Relaxed structures from a DFT study of these cases:
- P on Si's site with added H near the interface of Al2O3 on Si(001)
- P on Si's site near the interface of Al2O3 on Si(001)

They can include metastable forms and reference structures, such as a clean host or a free molecule. Learned potentials proposed many of the starting structures, and made any amorphous part.

A periodic cell (Al54H5O93PSi103, charge +2), relaxed in r2SCAN:
256
Lattice="10.8885 0 0 0 10.8885 0 0.0498 0.3116 31.9149" pbc="T T T"
O 1.47 4.253 0.018
O 4.039 7.092 0.104
Si 8.372 2.573 0.54
Si 0.248 5.293 0.511
Si 5.11 5.919 0.52
Si 6.01 10.428 0.482
Si 7.743 8.761 0.621
Si 10.697 0.429 0.67
Si 2.575 3.189 0.673
Si 3.046 8.256 0.698
Si 6.87 1.333 1.834
Si 1.389 6.96 1.792
Si 6.813 6.971 1.821
Si 1.44 1.547 1.932
Si 9.575 4.159 1.858
Si 9.495 9.69 1.874
Si 4.11 4.339 1.972
Si 4.318 9.677 1.985
Si 5.521 2.837 3.135
Si 8.215 5.587 3.139
Si 2.849 0.156 3.211
Si 0.039 8.31 3.156
Si 8.211 0.132 3.338
Si 0.018 2.85 3.299
Si 2.713 5.659 3.295
Si 5.55 8.264 3.353
Si 6.866 4.216 4.522
Si 9.564 6.953 4.542
Si 1.426 9.673 4.527
Si 4.162 1.534 4.579
Si 1.389 4.242 4.621
Si 9.578 1.5 4.664
Si 4.115 6.957 4.654
Si 6.885 9.635 4.691
Si 0.084 0.123 5.942
Si 2.779 2.873 5.943
Si 0.027 5.607 5.947
Si 5.503 5.559 5.927
Si 5.494 0.153 5.968
Si 8.206 2.893 5.956
Si 2.757 8.338 5.956
Si 8.251 8.275 5.995
Si 1.426 1.497 7.31
Si 6.864 1.514 7.322
Si 4.143 4.222 7.298
Si 9.566 4.251 7.322
Si 6.854 6.915 7.321
Si 1.411 6.957 7.307
Si 4.119 9.679 7.326
Si 9.617 9.664 7.311
Si 2.767 0.141 8.694
Si 8.246 0.138 8.658
Si 0.046 2.865 8.653
Si 5.5 2.881 8.661
Si 2.792 5.591 8.651
Si 8.215 5.587 8.708
Si 0.061 8.31 8.669
Si 5.489 8.298 8.666
Si 4.16 1.506 10.008
Si 9.578 1.512 10.044
Si 1.406 4.239 9.995
Si 4.147 6.928 10.048
Si 9.579 6.993 10.036
Si 6.877 9.663 10.009
Si 6.85 4.215 10.054
Si 1.408 9.642 10.051
Si 2.808 2.898 11.33
Si 0.066 5.63 11.344
Si 5.54 0.155 11.357
Si 8.184 2.832 11.424
Si 5.548 5.602 11.43
Si 2.771 8.278 11.398
Si 8.202 8.323 11.428
Si 10.9 10.997 11.407
Si 1.646 1.308 12.578
Si 9.497 4.341 12.645
Si 4.194 4.176 12.713
Si 4.22 9.64 12.651
Si 6.825 1.484 12.84
Si 1.38 6.946 12.767
Si 6.917 6.949 12.846
Si 9.524 9.682 12.844
H 0.642 2.02 13.612
Si 2.824 5.534 13.996
Si 5.554 8.402 14.088
Si 2.927 10.925 14.08
Si 5.457 2.852 14.216
Si 10.618 3.183 14.25
Si 8.268 5.577 14.244
Si 10.879 8.285 14.172
P 8.138 0.163 14.257
Si 4.135 6.997 15.273
Si 1.459 4.23 15.407
Si 1.425 9.691 15.368
Si 4.065 1.475 15.59
Si 9.415 1.639 15.561
Si 6.815 4.221 15.573
Si 9.603 6.957 15.681
Si 6.756 9.71 15.708
Si 0.406 0.595 16.415
Si 2.108 2.283 16.599
Si 2.672 8.178 16.64
Si 5.676 5.95 16.664
Si 0.517 5.852 16.778
Si 8.009 8.138 17.015
Si 7.886 2.737 17.098
Si 5.542 0.458 17.153
O 6.847 6.983 17.219
O 1.567 7.062 17.161
O 6.915 1.397 17.534
H 0.034 0.283 17.817
H 4.922 5.41 17.808
O 3.623 8.745 17.797
O 2.17 2.352 18.244
O 0.418 5.055 18.184
O 8.552 8.796 18.364
O 8.326 3.347 18.488
O 5.151 0.372 18.769
O 1.481 10.064 19.235
Al 1.607 0.881 19.334
Al 0.972 3.668 19.306
Al 7.006 0.865 19.484
Al 3.771 8.254 19.46
O 8.767 0.609 19.617
O 5.468 7.615 19.577
O 0.311 2.059 19.689
O 2.425 4.68 19.651
O 5.343 4.735 19.812
Al 1.147 6.089 19.781
O 7.919 5.597 19.872
O 2.258 7.501 19.977
Al 8.655 9.612 19.95
Al 6.253 6.139 20.067
O 10.695 7.262 20.08
Al 7.686 3.768 20.2
O 6.586 2.322 20.313
O 6.912 10.122 20.299
Al 0.869 8.822 20.352
O 0.12 4.767 20.525
Al 4.392 11.085 20.488
O 2.856 1.056 20.571
Al 3.864 4.445 20.606
Al 9.825 1.565 20.669
Al 9.171 6.57 20.73
O 4.288 9.379 20.721
O 10.188 9.668 20.802
Al 6.04 8.681 20.995
O 8.125 8.086 21.085
O 9.095 3.103 21.201
O 4.121 3.041 21.643
O 6.114 6.66 21.789
O 5.277 0.727 21.916
O 6.942 4.068 22.048
O 3.428 5.546 22.012
O 10.625 0.928 22.081
Al 2.709 2.019 22.065
Al 5.849 2.511 22.084
O 1.395 9.245 22.112
O 1.487 3.307 22.207
Al 10.529 4.39 22.182
O 9.104 5.648 22.267
Al 10.633 10.026 22.534
O 6.241 9.145 22.746
Al 4.68 6.486 22.781
O 7.393 1.677 22.906
Al 8.221 8.434 22.892
Al 6.699 10.939 22.924
Al 8.353 3.125 22.996
Al 2.197 4.717 22.991
Al 7.254 5.567 23.121
O 0.741 5.662 23.051
O 10.014 8.31 23.182
O 8.381 10.214 23.237
O 3.997 7.97 23.293
O 2.104 1.05 23.378
Al 2.449 8.793 23.413
O 10.1 3.144 23.502
Al 0.329 1.704 23.661
O 5.314 2.731 23.963
O 5.505 5.554 23.988
Al 10.918 7.014 23.977
O 7.665 7.147 23.966
O 7.963 4.337 24.325
Al 5.001 9.207 24.279
O 10.721 10.828 24.278
O 2.987 4.085 24.403
O 5.794 10.841 24.52
O 1.481 7.885 24.594
O 3.254 9.873 24.61
Al 4.75 4.195 24.71
Al 9.104 10.48 24.855
Al 2.211 0.47 25.115
Al 5.114 1.432 25.101
O 1.029 2.023 25.411
O 10.259 6.159 25.365
Al 8.876 5.064 25.607
O 5.704 8.296 25.65
O 3.485 1.608 25.721
Al 7.39 7.675 25.659
O 8.541 9.045 25.706
Al 2.311 3.173 25.883
O 8.564 0.619 26.193
Al 1.974 8.408 26.251
O 1.486 10.202 26.427
O 4.476 4.34 26.482
O 1.852 4.931 26.516
O 7.718 6.093 26.45
O 5.898 2.035 26.572
O 9.877 4.226 26.823
O 3.462 7.441 26.767
Al 0.283 5.725 26.926
Al 3.383 5.703 27.075
Al 7.366 1.373 27.193
O 0.784 7.501 27.209
Al 5.184 8.111 27.424
Al 8.23 9.745 27.379
Al 4.722 2.86 27.676
O 7.249 8.282 27.687
Al 0.423 10.866 27.715
O 2.724 2.907 27.76
O 9.953 9.72 27.947
Al 9.683 2.975 28.003
O 7.973 2.645 28.193
Al 7.612 6.58 28.179
O 7.055 10.883 28.221
O 10.623 1.513 28.34
O 5.649 6.537 28.26
O 4.677 9.423 28.386
O 9.43 6.88 28.545
Al 10.632 8.128 28.506
O 0.525 5.209 28.69
O 4.429 1.348 28.766
Al 1.912 4.186 28.935
O 3.312 5.282 28.859
O 1.798 10.931 28.923
Al 2.701 1.534 28.953
O 5.596 3.771 28.956
Al 5.452 10.752 29.115
O 7.957 5.215 29.302
Al 5.002 5.395 29.415
Al 7.277 3.63 29.533
Al 9.81 5.399 29.621
O 9.914 3.506 29.696
O 1.653 2.67 29.928
O 0.561 8.565 29.909
Al 10.85 2.056 30.174
Al 1.405 9.932 30.365
O 5.706 10.923 30.836
O 0.389 0.412 31.028
O 5.532 5.546 31.032
O 7.528 3.153 31.159
O 10.292 6.013 31.169
H 8.221 8.695 31.155
H 3.459 2.885 31.52
O 2.631 9.625 31.494
O 9.784 1.973 31.887

A periodic cell (Al54H5O93PSi103, charge +2), relaxed in r2SCAN:
256
Lattice="10.8885 0 0 0 10.8885 0 0.0498 0.3116 31.9149" pbc="T T T"
O 1.465 4.256 0.023
O 4.036 7.1 0.105
Si 8.37 2.578 0.539
Si 0.243 5.298 0.511
Si 5.106 5.926 0.519
Si 6.006 10.433 0.483
Si 7.739 8.767 0.624
Si 10.695 0.437 0.67
Si 2.571 3.194 0.675
Si 3.042 8.263 0.699
Si 6.867 1.34 1.833
Si 1.384 6.968 1.791
Si 6.807 6.978 1.823
Si 1.436 1.555 1.935
Si 9.57 4.167 1.859
Si 9.492 9.699 1.873
Si 4.106 4.347 1.971
Si 4.314 9.684 1.987
Si 5.519 2.846 3.134
Si 8.21 5.595 3.14
Si 2.846 0.165 3.212
Si 0.036 8.321 3.153
Si 8.209 0.141 3.337
Si 0.014 2.86 3.301
Si 2.71 5.668 3.294
Si 5.544 8.272 3.355
Si 6.859 4.225 4.524
Si 9.559 6.967 4.536
Si 1.421 9.683 4.526
Si 4.16 1.546 4.577
Si 1.386 4.254 4.622
Si 9.572 1.51 4.664
Si 4.109 6.965 4.657
Si 6.883 9.644 4.689
Si 0.079 0.134 5.941
Si 2.779 2.886 5.943
Si 0.025 5.63 5.94
Si 5.495 5.566 5.931
Si 5.496 0.167 5.963
Si 8.199 2.903 5.958
Si 2.749 8.348 5.957
Si 8.244 8.28 5.995
Si 1.423 1.51 7.305
Si 6.854 1.529 7.327
Si 4.137 4.234 7.307
Si 9.559 4.278 7.308
Si 6.845 6.921 7.326
Si 1.402 6.973 7.314
Si 4.123 9.689 7.314
Si 9.609 9.674 7.307
Si 0.055 2.909 8.63
Si 8.237 0.143 8.654
Si 2.786 0.163 8.678
Si 5.488 2.889 8.675
Si 2.783 5.606 8.656
Si 8.205 5.592 8.713
Si 0.044 8.327 8.677
Si 5.478 8.306 8.667
Si 4.143 1.525 10.029
Si 9.555 1.567 10
Si 1.412 4.253 10.011
Si 9.578 6.988 10.044
Si 1.443 9.635 10.031
Si 6.852 9.686 10.01
Si 6.847 4.215 10.068
Si 4.135 6.939 10.057
Si 0.27 0.378 11.221
Si 5.514 0.16 11.369
Si 2.786 2.893 11.358
Si 0.039 5.612 11.36
Si 5.531 5.602 11.432
Si 2.762 8.281 11.427
Si 8.14 8.287 11.4
Si 8.191 2.847 11.452
H 10.154 10.605 12.348
Si 4.183 4.181 12.713
Si 9.533 4.299 12.705
Si 4.168 9.681 12.677
Si 6.813 1.472 12.847
Si 1.476 1.582 12.815
Si 1.363 6.926 12.775
Si 6.879 6.939 12.871
Si 9.284 9.477 13.058
Si 10.821 2.924 14.03
Si 2.801 5.503 14.016
Si 5.504 8.409 14.099
Si 2.845 10.983 14.07
Si 5.44 2.844 14.218
Si 8.259 5.552 14.242
Si 10.879 8.234 14.24
P 8.063 11.023 14.338
Si 4.123 6.965 15.273
Si 1.406 4.169 15.373
Si 1.419 9.69 15.392
Si 9.47 1.633 15.506
Si 4.048 1.465 15.597
Si 6.81 4.199 15.572
Si 9.572 6.905 15.716
Si 6.694 9.672 15.757
Si 0.393 0.571 16.459
Si 2.098 2.272 16.616
Si 2.662 8.141 16.635
Si 5.66 5.914 16.668
Si 0.505 5.795 16.767
Si 7.981 8.101 17.038
Si 7.912 2.716 17.071
O 1.549 7.021 17.136
Si 5.535 0.458 17.158
O 6.825 6.941 17.25
O 6.936 1.372 17.513
H 4.883 5.372 17.797
O 3.61 8.712 17.793
H 10.894 0.262 17.857
O 0.427 5.021 18.186
O 2.178 2.344 18.262
O 8.539 8.771 18.373
O 8.333 3.327 18.47
O 5.154 0.381 18.774
O 1.498 10.05 19.243
Al 1.612 0.867 19.342
Al 0.984 3.649 19.312
Al 7.014 0.857 19.476
Al 3.766 8.245 19.461
O 8.773 0.595 19.617
O 5.465 7.607 19.584
O 0.317 2.044 19.7
O 2.432 4.672 19.656
O 5.352 4.727 19.809
Al 1.149 6.074 19.775
O 7.926 5.585 19.867
O 2.257 7.487 19.979
Al 8.657 9.599 19.953
Al 6.26 6.132 20.065
O 10.697 7.249 20.074
Al 7.693 3.756 20.185
O 6.592 2.313 20.307
O 6.913 10.114 20.296
Al 0.873 8.808 20.353
O 0.125 4.756 20.527
Al 4.397 11.083 20.49
O 2.859 1.047 20.579
Al 3.873 4.439 20.605
Al 9.827 1.553 20.671
Al 9.175 6.559 20.727
O 4.287 9.376 20.717
O 10.192 9.657 20.802
Al 6.037 8.678 20.993
O 8.129 8.076 21.085
O 9.096 3.093 21.195
O 4.128 3.034 21.643
O 6.122 6.647 21.79
O 5.282 0.721 21.918
O 6.946 4.059 22.047
O 3.436 5.539 22.013
O 10.622 0.917 22.085
Al 2.715 2.014 22.068
Al 5.856 2.505 22.081
O 1.398 9.234 22.114
O 1.493 3.3 22.21
Al 10.536 4.384 22.183
O 9.11 5.64 22.267
Al 10.637 10.017 22.534
O 6.242 9.139 22.744
Al 4.688 6.48 22.781
O 7.398 1.67 22.906
Al 8.224 8.425 22.89
Al 6.703 10.932 22.924
Al 8.356 3.119 22.991
Al 2.204 4.712 22.99
Al 7.258 5.56 23.118
O 0.746 5.656 23.053
O 10.017 8.303 23.183
O 8.382 10.205 23.238
O 4.001 7.963 23.292
O 2.105 1.043 23.379
Al 2.453 8.784 23.414
O 10.103 3.137 23.499
Al 0.331 1.696 23.661
O 5.319 2.725 23.963
O 5.51 5.549 23.991
Al 10.923 7.008 23.976
O 7.669 7.139 23.965
O 7.967 4.33 24.323
Al 5.005 9.201 24.277
O 10.725 10.82 24.281
O 2.99 4.082 24.406
O 5.797 10.835 24.52
O 1.485 7.878 24.596
O 3.257 9.866 24.611
Al 4.755 4.189 24.71
Al 9.106 10.471 24.855
Al 2.214 0.463 25.115
Al 5.117 1.426 25.099
O 1.03 2.017 25.412
O 10.263 6.155 25.366
Al 8.879 5.061 25.605
O 5.708 8.291 25.649
O 3.487 1.602 25.718
Al 7.393 7.669 25.656
O 8.545 9.037 25.708
Al 2.313 3.167 25.881
O 8.564 0.61 26.194
Al 1.978 8.404 26.251
O 7.721 6.09 26.45
O 1.49 10.198 26.429
O 4.481 4.336 26.483
O 1.855 4.925 26.522
O 5.899 2.029 26.572
O 9.879 4.223 26.822
O 3.466 7.437 26.766
Al 0.285 5.724 26.926
Al 3.389 5.7 27.072
Al 7.367 1.368 27.192
O 0.787 7.499 27.211
Al 5.188 8.108 27.423
Al 8.232 9.742 27.379
Al 4.725 2.857 27.676
O 7.249 8.28 27.689
Al 0.425 10.865 27.712
O 2.727 2.902 27.757
O 9.956 9.719 27.947
Al 9.684 2.973 28
O 7.974 2.642 28.19
Al 7.613 6.579 28.178
O 7.057 10.88 28.224
O 10.624 1.513 28.337
O 5.651 6.533 28.258
O 4.678 9.42 28.386
O 9.432 6.88 28.545
Al 10.634 8.127 28.507
O 0.524 5.208 28.69
O 4.43 1.346 28.767
Al 1.914 4.185 28.922
O 3.315 5.279 28.857
O 1.797 10.931 28.924
Al 2.703 1.533 28.952
O 5.598 3.768 28.957
Al 5.454 10.75 29.115
O 7.957 5.214 29.301
Al 5.004 5.393 29.413
Al 7.279 3.628 29.53
Al 9.81 5.398 29.619
O 9.912 3.505 29.694
O 1.654 2.673 29.925
O 0.56 8.565 29.913
Al 10.853 2.058 30.17
Al 1.401 9.935 30.365
O 5.704 10.923 30.837
O 0.387 0.417 31.029
O 5.529 5.552 31.033
O 7.526 3.155 31.159
O 10.287 6.014 31.168
H 8.216 8.7 31.158
H 3.455 2.889 31.523
O 2.627 9.633 31.497
O 9.783 1.98 31.889

A periodic cell (Al54H5O93PSi103, charge +2), relaxed in r2SCAN:
256
Lattice="10.8885 0 0 0 10.8885 0 0.0498 0.3116 31.9149" pbc="T T T"
O 1.474 4.253 0.007
O 4.044 7.087 0.106
Si 0.25 5.291 0.513
Si 5.114 5.914 0.53
Si 6.009 10.427 0.489
Si 8.371 2.568 0.551
Si 7.742 8.762 0.63
Si 10.697 0.423 0.687
Si 2.576 3.191 0.679
Si 3.05 8.25 0.703
Si 6.868 1.331 1.844
Si 1.389 6.959 1.797
Si 6.814 6.971 1.829
Si 1.441 1.55 1.94
Si 9.577 4.159 1.862
Si 9.492 9.688 1.888
Si 4.11 4.339 1.981
Si 4.316 9.676 1.99
Si 5.521 2.837 3.146
Si 8.218 5.588 3.146
Si 2.85 0.158 3.219
Si 0.041 8.309 3.165
Si 8.21 0.133 3.35
Si 0.019 2.853 3.308
Si 2.713 5.66 3.304
Si 5.55 8.266 3.36
Si 6.867 4.218 4.529
Si 1.426 9.676 4.535
Si 4.162 1.536 4.59
Si 1.389 4.246 4.633
Si 9.565 6.954 4.551
Si 9.578 1.503 4.673
Si 4.114 6.96 4.662
Si 6.882 9.636 4.701
Si 5.503 5.561 5.933
Si 0.085 0.128 5.951
Si 5.493 0.156 5.98
Si 2.779 2.876 5.954
Si 8.206 2.896 5.966
Si 0.029 5.614 5.96
Si 2.756 8.341 5.965
Si 8.253 8.279 6.002
Si 1.426 1.501 7.323
Si 6.862 1.521 7.331
Si 4.144 4.229 7.307
Si 9.57 4.253 7.332
Si 6.854 6.917 7.327
Si 1.409 6.968 7.322
Si 4.115 9.683 7.338
Si 9.616 9.671 7.319
Si 2.766 0.145 8.71
Si 8.247 0.149 8.666
Si 0.049 2.87 8.67
Si 5.493 2.882 8.672
Si 2.79 5.596 8.66
Si 8.217 5.592 8.712
Si 0.065 8.331 8.686
Si 5.488 8.3 8.671
Si 4.146 1.521 10.025
Si 1.421 4.238 10.013
Si 9.584 6.999 10.037
Si 6.873 9.671 10.008
Si 9.583 1.51 10.06
Si 6.853 4.217 10.055
Si 4.143 6.934 10.056
Si 1.395 9.669 10.081
Si 0.061 5.628 11.344
Si 5.534 0.162 11.354
Si 2.772 2.859 11.366
Si 8.203 2.856 11.427
Si 5.543 5.594 11.427
Si 2.764 8.29 11.403
Si 8.203 8.332 11.417
Si 0.042 0.164 11.457
Si 4.183 4.164 12.703
Si 9.553 4.31 12.679
Si 4.172 9.692 12.656
Si 1.442 1.522 12.78
Si 6.838 1.486 12.825
Si 1.387 6.938 12.768
Si 6.918 6.951 12.819
Si 9.533 9.69 12.824
Si 10.889 2.963 13.985
Si 2.832 5.519 14.005
Si 5.519 8.393 14.037
Si 2.859 10.991 14.065
P 8.152 0.166 14.247
Si 5.46 2.832 14.208
Si 8.296 5.588 14.207
Si 10.881 8.291 14.162
Si 4.144 6.99 15.265
Si 9.533 1.681 15.431
Si 1.449 4.186 15.365
Si 1.43 9.685 15.368
Si 6.813 4.253 15.516
Si 4.073 1.46 15.609
Si 6.766 9.639 15.641
Si 9.621 6.947 15.67
Si 0.42 0.585 16.426
Si 2.118 2.284 16.613
Si 2.676 8.168 16.622
Si 0.537 5.819 16.742
Si 5.686 5.949 16.655
Si 8.036 2.87 16.976
Si 8.023 8.114 17.001
Si 5.518 0.322 17.124
O 1.596 7.024 17.151
O 6.861 6.967 17.24
H 7.842 0.587 17.276
O 7.118 1.237 17.376
H 10.893 0.3 17.825
H 4.94 5.388 17.795
O 3.618 8.768 17.786
O 0.412 5.047 18.169
O 2.149 2.363 18.266
O 8.515 8.837 18.344
O 8.324 3.34 18.452
O 5.261 0.386 18.784
O 1.489 10.064 19.243
Al 1.575 0.884 19.317
Al 0.939 3.664 19.299
Al 3.76 8.239 19.438
O 8.713 0.582 19.64
O 5.457 7.614 19.565
Al 6.953 0.794 19.689
O 0.275 2.052 19.69
O 2.387 4.675 19.674
Al 1.129 6.089 19.743
O 5.313 4.742 19.819
O 7.91 5.573 19.871
O 2.25 7.493 19.963
Al 8.648 9.54 19.977
Al 6.244 6.134 20.051
O 10.688 7.269 20.059
Al 7.694 3.759 20.186
O 6.568 2.35 20.297
Al 0.871 8.817 20.349
O 6.923 10.046 20.402
O 0.054 4.79 20.507
Al 4.334 11.068 20.495
O 2.824 1.06 20.568
Al 3.838 4.444 20.61
Al 9.807 1.533 20.677
Al 9.202 6.505 20.729
O 4.261 9.364 20.713
O 10.189 9.67 20.802
Al 5.989 8.624 21.043
O 8.168 8.027 21.097
O 9.078 3.076 21.192
O 4.1 3.032 21.646
O 6.086 6.688 21.771
O 5.302 0.718 21.857
O 3.421 5.543 22.019
O 10.612 0.914 22.092
Al 2.666 2.036 22.057
Al 5.833 2.52 22.089
O 6.932 4.065 22.053
O 1.394 9.236 22.115
O 1.464 3.341 22.171
Al 10.545 4.371 22.186
O 9.098 5.61 22.282
Al 10.632 10.011 22.539
Al 4.674 6.476 22.789
O 6.212 9.126 22.774
O 7.385 1.659 22.881
Al 8.239 8.401 22.892
Al 6.695 10.914 22.92
Al 8.348 3.112 22.99
Al 2.191 4.723 22.997
Al 7.263 5.544 23.138
O 0.734 5.661 23.058
O 10.023 8.298 23.195
O 8.372 10.187 23.235
O 3.982 7.952 23.308
O 2.081 1.071 23.381
Al 2.44 8.782 23.422
O 10.096 3.125 23.499
Al 0.3 1.676 23.69
O 5.309 2.719 23.958
O 5.506 5.535 23.981
Al 10.919 7.003 23.999
O 7.661 7.127 23.969
O 7.96 4.309 24.335
Al 4.992 9.198 24.287
O 10.707 10.811 24.286
O 2.977 4.062 24.396
O 5.782 10.841 24.509
O 1.478 7.879 24.61
O 3.25 9.884 24.59
Al 4.739 4.182 24.711
Al 9.087 10.46 24.859
Al 2.208 0.466 25.121
Al 5.108 1.427 25.107
O 1.017 2.008 25.427
O 10.249 6.143 25.376
Al 8.869 5.043 25.62
O 3.478 1.605 25.722
Al 7.378 7.658 25.665
O 5.694 8.285 25.656
O 8.528 9.028 25.709
Al 2.298 3.168 25.895
O 8.547 0.611 26.183
Al 1.963 8.393 26.272
O 1.485 10.191 26.431
O 4.462 4.33 26.481
O 1.844 4.929 26.501
O 7.705 6.074 26.452
O 5.892 2.03 26.575
O 9.873 4.206 26.83
O 3.454 7.43 26.777
Al 0.276 5.709 26.938
Al 3.371 5.69 27.086
Al 7.359 1.364 27.197
O 0.773 7.487 27.219
Al 5.176 8.098 27.434
Al 8.219 9.73 27.385
Al 4.713 2.851 27.685
O 7.242 8.264 27.689
Al 0.419 10.851 27.726
O 2.712 2.904 27.772
O 9.944 9.706 27.941
Al 9.679 2.959 28.016
O 7.967 2.632 28.2
Al 7.604 6.562 28.184
O 7.047 10.87 28.219
O 5.64 6.523 28.264
O 10.612 1.494 28.351
O 4.672 9.416 28.387
O 9.425 6.86 28.54
Al 10.619 8.115 28.513
O 0.524 5.193 28.695
O 4.42 1.337 28.765
O 3.304 5.271 28.869
O 1.793 10.918 28.928
Al 2.693 1.523 28.962
O 5.589 3.763 28.96
Al 1.907 4.174 28.976
Al 5.445 10.743 29.125
O 7.952 5.2 29.305
Al 4.996 5.386 29.428
Al 7.268 3.617 29.543
Al 9.805 5.384 29.63
O 9.913 3.495 29.703
O 1.645 2.65 29.942
O 0.551 8.562 29.909
Al 10.839 2.04 30.194
Al 1.399 9.923 30.377
O 5.706 10.922 30.839
O 0.386 0.399 31.04
O 5.534 5.539 31.04
O 7.53 3.142 31.165
O 10.295 6.01 31.167
H 8.22 8.698 31.163
H 3.462 2.89 31.525
O 2.638 9.61 31.487
O 9.784 1.965 31.892
